Computed values

formula	symmetry	method	remark	formation enthalpy [eV atom⁻¹]	experiment
Ba2Li4As3P	Amm2	DFT (LDA)	-	-0.9	-
Mo4Se6TeS	P1	HSE06+D3(BJ)	-	-0.6	-
YRuO4	P21/c	DFT-r2SCAN	-	-2.2	-
FeP4	C2221	DFT-PBEsol	-	-0.5	-
K4H3F	I4/mmm	DFT-PBEsol	-	-0.8	-
AlZnCa	Imm2	DFT-r2SCAN	-	-0.3	-
ZnNa2SiSe4	I-4	DFT-PBEsol	-	-0.8	-
Al4PtNiCo10	Imm2	SevenNet-l3i5 (machine-learned potential)	-	-0.3	-
Zn2SrP2	I4/mmm	DFT-PBEsol	-	-0.6	-
LiRuO3	Pnma	MACE-MPA-0 (machine-learned potential)	-	-1.4	-
NiMoSi	Pnma	SOGGA	doubtful: it includes the strain energy of another functional's geometry	-0.6	-
IrFeCaP2	I-4m2	DFT-HSE06	doubtful: it includes the strain energy of another functional's geometry	-0.7	-
Zr6Ru2Li3Zn	I4mm	DFT-PBEsol	-	-0.1	-
NiPd2Co5	R3m	DFT (LDA)	doubtful: it includes the strain energy of another functional's geometry	0.1	-
AlCu2BS4	I-4	r²SCAN+rVV10	-	-0.8	-
Pt2Nb3Ti2Ta	C2	DFT-PBEsol	-	-0.6	-
IrAg2Br6	R-3	HSE06+D3(BJ)	-	-0.5	-
Mg6InAl	P4/mmm	WC	doubtful: it includes the strain energy of another functional's geometry	-0.1	-
MgCr5Se8	F-43m	DFT-PBEsol	-	-0.5	-
HgScRbBr6	P312	DFT-HSE06	-	-1.5	-
CuZrGe	I4/mmm	SCAN+rVV10	doubtful: it includes the strain energy of another functional's geometry	-0.7	-
AlInGa6As2Sb6	Cm	PET-MAD-S 1.6 (machine-learned potential)	-	-0.2	-
Bi2MnZr6	P-62m	PET-OMat-S (machine-learned potential)	-	-0.3	-
Sc2ZrIn	I-4m2	DFT (LDA)	doubtful: it includes the strain energy of another functional's geometry	-0.3	-
VMg2I6	P-31m	r²SCAN+D3(BJ)	-	-1.3	-
WBaO4	P21/m	DFT-r2SCAN	-	-2.8	WBaO4 (I41/a): formation enthalpy = -407.7 kcal/mol (298 K)
AgAu2Y3CdMg2	Amm2	rMS-RPBEl	-	-0.6	-
Sr2P	R-3m	MS-B86bl	doubtful: it includes the strain energy of another functional's geometry	-0.9	-
Cd3Pb4TeS2Se4	Cm	MS-B86bl	doubtful: it includes the strain energy of another functional's geometry	-0.4	-
Al5CoRu4	P4/mmm	DFT-PBEsol	-	-0.6	-
InAuPd2Sc4	R-3m	SCAN+rVV10	doubtful: it includes the strain energy of another functional's geometry	-0.9	-
Ru2VNb	P4/mmm	r²SCAN+rVV10	-	-0.3	-